Computed values

At the r2SCAN ΔSCF on r2SCAN+rVV10 geometries level, an O atom (bonded to N of the surface) of reacted O3 (split into H2NO (with NH2 from the slab, with no bond to the surface) and O2 (on Si)) on α-cristobalite SiO2(101) with a surface NH2 density of 4.9 nm⁻² (coverage 0.61 per nm²) (remark: not checked against measurements; one of several forms of this termination; the surface is metastable, as it has a lower form; other products may be lower) shows an initial-state part of the O 1s shift (relative to O bonded to O in gaseous O3) of -1.89 eV.

According to rev-vdW-DF2, the reaction TiCpCl3* → TiCl3* + (Cp)* on Si-terminated C54-TiSi2(111) precovered with 3.3 (Cp) per nm² (1.82 nm² cell) (remark: this method missed its lab check on clean surfaces' barriers; only an estimate, as no saddle converged) has an activation barrier from the adsorbed reactant of 2.62 eV and an energy of the transition state relative to the gas-phase reactant of 1.98 eV.

According to PBEsol, calcium in an interstitial position in argutite (germanium oxide) (in the lowest form on its migration path) (remark: a rival form or path lies close; not checked against measurements) has a lowest principal value of the elastic dipole (positive if it expands the crystal) (charge +2, Fermi level at the valence band top) of 25.5 eV, a middle principal value of the elastic dipole (positive if it expands the crystal) (charge +2, Fermi level at the valence band top) of 32.9 eV and a highest principal value of the elastic dipole (positive if it expands the crystal) (charge +2, Fermi level at the valence band top) of 45.0 eV.

At the LAK on r2SCAN geometries level, an O atom (bonded to 2 Ga and 1 Zn; to 2 Ga and 2 Zn without the defect; 2.44 Å from the defect) at an O vacancy with one H 3.7 Å away (charge -1; as H on metal; the missing O was bonded to 1 In, 1 Ga and 2 Zn; the metals nearest to the vacant site are Zn at 1.6 Å, In at 2.0 Å, In at 2.2 Å, Zn at 2.3 Å and Ga at 3.0 Å) in amorphous In-Ga-Zn oxide (In:Ga:Zn = 4:2:3) (remark: such values missed their lab check; a learned potential made the glass; it may ionize in a larger cell; metals trap two of the electrons, and in HSE06 such forms are almost never as stable as charge +1) shows a quadrupole coupling C_Q of ¹⁷O of 4.44 MHz.

According to HISS + one-dimensional multiphonon theory with HSE06 coupling, a vacancy–lanthanum defect pair (V_O–La_Zr) in ordered Hf0.5Zr0.5O2 (Pc) (on the O site with 1 Hf + 2 Zr neighbours at a mean 2.11 Å, net spin 1 μB at charge 0 and 0 μB at charge -1) (remark: such values missed their lab check badly, and real capture can be far faster) has a direct multiphonon capture cross-section at 300 K (electron capture at charge 0) of 1.1e-15 cm².

According to r2SCAN on HSE06 geometries, a carbon–carbon defect pair (C_O–C_O) in orthorhombic hafnium dioxide (Pca2_1) (charge +1, spin 1/2, on the O site with 4 Hf at a mean 2.18 Å and the O site with 4 Hf at a mean 2.18 Å, about C1 symmetry, nucleus: O with 4 Hf at 2.11 to 2.33 Å, 3.48 Å from the atom with the most spin) (remark: the electron may be partly the host's own) has a quadrupole coupling eQVzz/h of ¹⁷O of -1.33 MHz and a net spin on the atom (in its Voronoi cell) of 0.028 electrons.

According to r2SCAN, a Ga atom (bonded to 4 O at 1.84 to 1.90 Å) in amorphous form of Ga2O3 (defect-free, quenched sample 6) (remark: such values missed their lab check; a learned potential made the glass) has a quadrupole coupling C_Q of ⁷¹Ga of -18.5 MHz and a field-gradient asymmetry η of 0.73.

At the HSE06 level, a complex of one oxygen vacancy and 2 hydrogen atoms near the interface of HfO2 on GaN(0001) (0.8 Å into the amorphous HfO2 from interface 1, the Ga face, (0001), of GaN against HfO2) (remark: one site in one model; includes a wider rearrangement of the stack; a lower structure may be missing; not checked against measurements) shows a binding energy (positive if bound) relative to 2 free H atoms (charge +2 before and after) of 6.01 eV and a binding energy (positive if bound) relative to 2 free H atoms (Fermi level at mid-gap of GaN) of 6.01 eV.

At the HISS level, O_i in low-density a-InGaZnO4 (ρ = 4.75 g/cm³) (at a site where it rests at charge 0 as a peroxide ion, with O bonded to Zn at 1.96 Å, Ga at 2.13 Å, and O bonded to Zn at 2.02 Å, In at 2.16 Å) (remark: a learned potential made the glass; not checked against measurements, and a related check on crystals missed; a single hole may be bound too weakly; one site in one model; a lower form of another sort isn't counted) shows a transition level below conduction band (-1/-2) of 1.90 eV and a transition level above valence band (-1/-2) of 1.69 eV.

At the r2SCAN+rVV10 level, an adsorbed copper cluster of 6 atoms on clean monoclinic WO3(001) (lowest form found, unreacted with the surface) (remark: this method missed its lab check) shows a binding energy per atom against isolated adatoms (positive if bound) of -0.30 eV, an energy to detach one atom as an isolated adatom of 0.19 eV, an energy per atom relative to the bulk metal of 0.94 eV, a binding energy per atom against free atoms (positive if bound) of 3.20 eV, an energy to split into adsorbed clusters of 4 and 2 atoms of 0.33 eV and an energy to split into adsorbed clusters of 3 and 3 atoms of 0.35 eV.

At the r2SCAN level, an O atom (bonded to 1 In and 2 Ga; 3.37 Å from the defect) at an O vacancy (charge 0; the missing O was bonded to 2 In, 1 Ga and 1 Zn; nearest metals Zn at 1.5 Å, Ga at 1.7 Å, In at 2.2 Å, In at 2.7 Å and In at 3.2 Å) in amorphous In-Ga-Zn oxide (In:Ga:Zn = 3:2:1) (remark: not checked against measurements; a learned potential made the glass; with the core hole its sign may differ) shows an initial-state O 1s binding-energy shift (relative to its element's mean in the defect-free film) of -0.02 eV and an initial-state O 1s binding-energy shift (relative to the same atom without the defect) of -0.11 eV.

At the LAK with a full core hole on r2SCAN geometries level, an O atom (neighbours In at 2.07 Å (which has 6 O), In at 2.08 Å (6 O), In at 2.09 Å (6 O)) in amorphous In-Ga-Zn-O (In:Ga:Zn = 10:1:1) (defect-free, quenched sample 6, 1 eV broadening, energy scale calibrated to ZnO's measured peak) (remark: such values missed their lab check; a learned potential made the glass) shows an onset of the O K-edge absorption (where the cross-section reaches 0.25 Mb) of 531.68 eV, a centroid of the O K-edge absorption (over 528 to 548 eV) of 538.09 eV, a peak energy of the O K-edge absorption (1st of 2 peaks) of 533.8 eV and a peak energy of the O K-edge absorption (2nd of 2 peaks) of 538.1 eV.

According to HISS, a carbon–aluminum defect pair (C_Si–Al_Si) in beta-trisilicon tetranitride (P6_3/m) (net spin 1 μB at charge -2 and 0 μB at charge -3) (remark: the pair isn't bound at some charges; such values missed their lab check) has an emission width at 0 K (hole capture at charge -3) of 0.88 eV.

According to RPBE at r2SCAN's lattice, Ga on Si's site next to interstitial O in 4H-SiC (P63mc) (4H polytype, charge 0, Cs symmetry, local vibrational mode: the highest of 2, mainly a stretch of C-O) has a harmonic wavenumber of 1259 cm-1.

According to harmonic transition-state theory on optB88-vdW//rev-vdW-DF2, C2H4* → 2 CH2* on Al-terminated NiAl(100) (remark: the same calculation in rev-vdW-DF2 missed its lab check on barriers) has a log10 of the forward rate constant in s⁻¹ (200 °C) of -3.1, a log10 of the forward rate constant in s⁻¹ (300 °C) of -0.2, a log10 of the forward rate constant in s⁻¹ (400 °C) of 1.8, a log10 of the backward rate constant in s⁻¹ (300 °C, per site at unit coverages) of -4.8 and a log10 of the reaction probability per collision from the gas (300 °C) of -0.8.

At the harmonic transition-state theory on optB88-vdW//rev-vdW-DF2 level, *SiICH3 decomposition to *CH3 + *SiI over the Si-terminated (021) facet of ZrSi2 (lattice constants c < a < b) (remark: the same calculation in rev-vdW-DF2 missed its lab check on barriers) shows a log10 of the forward rate constant in s⁻¹ (200 °C) of -2.1, a log10 of the forward rate constant in s⁻¹ (300 °C) of 0.4, a log10 of the forward rate constant in s⁻¹ (400 °C) of 2.2 and a log10 of the backward rate constant in s⁻¹ (300 °C, per site at unit coverages) of -3.7.

At the HSE06 level, N on O's site in amorphous Ga-Zn oxide (Ga:Zn = 1:2) (at an O site originally bonded to Ga at 1.77 Å, Zn at 1.90 Å, Zn at 1.96 Å, Fermi level at the conduction band minimum, against ½N2 and ½O2) (remark: a learned potential made the glass; not checked against measurements, and a related check on crystals missed; a single hole may be bound too weakly; one site in one model) shows a formation energy (charge 0) of 4.59 eV.

According to HSE06, a Si DB (N_3 back-bonds) with added S near the SiO2/Si3N4 interface (6.8 Å into the amorphous Si3N4 from interface 1) (remark: one site in one model; shallow levels aren't counted; a lower structure may be missing; the passivant also bonds to other atoms; the passivant doesn't stay bonded at the defect; the defect moves or rebonds away from this site; its rebonding leaves an atom further out short of a bond) has a stable charge with the Fermi level at the VBM of amorphous Si3N4 of 3 e and a stable charge with the Fermi level at the CBM of amorphous Si3N4 of -3 e.

At the harmonic transition-state theory on optB88-vdW//rev-vdW-DF2 level, the reaction Ru(C6H6)(tmm)* + O* → Ru(CH2C(CH)CH2)(C6H6)* + OH* on Ru(0001) precovered with 10.1 O per nm² (1.59 nm² cell, tmm: trimethylenemethane) (remark: the same calculation in rev-vdW-DF2 missed its lab check on clean surfaces' barriers; may be too fast, as any rise to the separated fragments isn't counted) shows a log10 of the forward rate constant in s⁻¹ (200 °C, per site at unit coverages) of 3.0, a log10 of the forward rate constant in s⁻¹ (300 °C, per site at unit coverages) of 4.7 and a log10 of the forward rate constant in s⁻¹ (400 °C, per site at unit coverages) of 6.0.

At the HSE06-D3(BJ)//r2SCAN+rVV10 level, the reaction AlCl3(g) → AlCl2* + Cl* (dissociative adsorption; the two halves go to the two atoms of one dimer) at whichever two nearby dimer atoms give the lowest path (bare Ge and bare Ge) on clean Ge(001)-(2×1) (2.56 nm² cell) (remark: not checked against measurements) shows an adsorption energy before reaction (negative if bound) of -1.95 eV, a reaction energy (from the separated reactants to the product) of -1.49 eV and a reaction energy (from the separated reactants to the product, at the best site found) of -1.58 eV.

According to r2SCAN, a Zn atom (bonded to 4 O at 1.89 to 2.06 Å) in amorphous indium zinc oxide with an atomic In:Zn ratio of 1:5 (defect-free, quenched sample 3) (remark: such values missed their lab check; a learned potential made the glass) has a quadrupole coupling C_Q of ⁶⁷Zn of -21.1 MHz and a field-gradient asymmetry η of 0.85.

At the harmonic transition-state theory on rev-vdW-DF2 level, the reaction AlH(CH3)2* → Al(CH3)2* + H* on Al-terminated RuAl(100) precovered with 1.9 chd per nm² (1.61 nm² cell, chd: 1,3-cyclohexadiene) (remark: this method missed its lab check on clean surfaces' barriers; the program warned about an electronic state) shows a log10 of the forward rate constant in s⁻¹ (200 °C) of 3.3, a log10 of the forward rate constant in s⁻¹ (300 °C) of 5.1, a log10 of the forward rate constant in s⁻¹ (400 °C) of 6.4, a log10 of the backward rate constant in s⁻¹ (300 °C, per site at unit coverages) of 10.4 and a log10 of the reaction probability per collision from the gas (300 °C, if the layer doesn't block it) of 0.0.

According to r2SCAN, tetragonal niobium trialuminide (I4/mmm) (D022 structure, in biaxial tension in (110), equal strains in the plane, free along its normal) has a mean in-plane true stress (at 12% biaxial strain) of 23.1 GPa.

According to r2SCAN, a hafnium dopant on an aluminum site in wurtzite aluminium nitride (P6_3mc) (net spin 0 μB at charge +1 and 1 μB at charge 0) has a mass-weighted displacement ΔQ between the charge states (+1/0) of 2.15 amu^½ Å and a largest displacement of an atom between the charge states (+1/0) of 0.12 Å.

According to r2SCAN on r2SCAN+rVV10 geometries, a Mg atom (bonded to 5 C, and to 2 O of the surface) of intact adsorbed MgCp2 on OH-terminated m-ZrO2(-111) (4.5 bridging OH nm⁻²) (coverage 0.75 per nm²) (remark: partly dissociated, with a bond stretched by over 18%; a bond of the surface opens) has a Bader charge of Mg (ground state) of 1.67 e, a Bader charge of Mg (with the core hole, counting its charge) of 2.14 e and an adsorbate's gain of Bader electrons with the core hole (which overstates the charge transfer) of 0.20.

At the rev-vdW-DF2 level, the band of the O-H stretch of hydrogen-bonded OH bonded to Hf and two La (one mode per cell) at the reacting site before the step O-H* + O-HfCl3* → (O)2HfCl2* + HCl (earlier: HfCl4 binds at O-H and loses Cl as HCl) on hydroxylated (0001) surface of hexagonal La2O3 with 10.0 OH groups per square nanometer (1.2 nm² cell) (remark: not checked against measurements; one of several forms of this termination) shows an infrared intensity (per cell, field normal to the surface) of 0.4 km/mol.

According to HSE06, interstitial H near the interface of SiO2 on Ge(001) (4.2 Å into the Ge from interface 2, bonded to 2 Ge at charge +1, bonded to 1 Ge at charge -1) (remark: one site in one model; its depth differs with its charge; this method missed its lab check; includes rebonding) has a vertical level above valence band of Ge (charge -1 to 0) of -0.03 eV, a relaxation energy after the vertical transition (charge -1 to 0) of 0.44 eV and a mass-weighted displacement ΔQ between the charge states (0/-1) of 15.2 amu^½ Å.

At the r2SCAN level, the 12 O atoms (those within 4 Å of the defect) at an O vacancy (charge +2; the missing O was bonded to 3 Ga; nearest metals Ga at 1.8 Å, Ga at 2.3 Å, Ga at 2.4 Å, Ga at 2.5 Å and In at 3.5 Å) in amorphous indium gallium oxide with an atomic In:Ga ratio of 1:5 (remark: not checked against measurements; a learned potential made the glass; without the cell's charged background, about 0.2 eV higher per unit of positive charge) shows a mean initial-state O 1s binding-energy shift (relative to the same atoms without the defect) of 0.43 eV.

At the PBEsol on HSE06 geometries level, Al on Si's site next to a vacancy of O in ZrSiO4 (I41/amd) (charge 0, spin 1/2, about Cs symmetry, nucleus: Zr with 7 O at 2.07 to 2.25 Å, 3.69 Å from the atom with the most spin) shows a quadrupole coupling eQVzz/h of ⁹¹Zr of -43.9 MHz and a net spin on the atom (in its Voronoi cell) of 0.176 electrons.

According to DD-r2SCAN + one-dimensional multiphonon theory with HSE06 coupling, a vacancy–tin defect pair (V_In–Sn_In) in c-indium sesquioxide (on the In site with 6 O neighbours at a mean 2.18 Å and the In site with 6 O neighbours at a mean 2.19 Å, net spin 2 μB at charge +2 and 1 μB at charge +1) (remark: other routes probably dominate; depends on where the coupling is taken; such values missed their lab check badly, and real capture can be far faster) has a direct multiphonon capture cross-section at 300 K (electron capture at charge +2) of 2.1e-17 cm².

According to LAK on r2SCAN geometries, a Zn atom (bonded to 5 O; 2.78 Å from the defect) at interstitial H (charge +1; as a hydroxyl; nearest metals In at 2.5 Å, Ga at 2.5 Å, In at 2.6 Å, In at 2.7 Å and Zn at 2.8 Å) in amorphous In-Ga-Zn-O (In:Ga:Zn = 3:1:2) (remark: such values missed their lab check; a learned potential made the glass) has a quadrupole coupling C_Q of ⁶⁷Zn of 26.1 MHz.

At the LC-ωPBE-D3(BJ)/SMD//B3LYP-D4 level, the aqueous cleavage of the Si-Si bond of SiH(OH)2-SiH3 (a cluster model of silicon) by water (helped by NH3) (3 further explicit waters, etchant at 1 mol/L, associative path) (remark: this method missed its lab check; in ωB97M-V/SMD it lies below a neighboring minimum, so is no barrier from that side) shows a Gibbs energy of the first transition state relative to the separated reactants (Si-O forms, 25 °C) of 47.7 kJ/mol and a Gibbs energy of the second transition state relative to the separated reactants (H transfer, 25 °C) of 46.0 kJ/mol.